Calculations on Se on Te's site in Cd4Te3Se (Pmm2) (site 2g at 0 0.26 0.76, in the growth that favours it most) with r2SCAN+rVV10 with HSE06 band edges yield a formation energy with the Fermi level at midgap of 0.04 eV.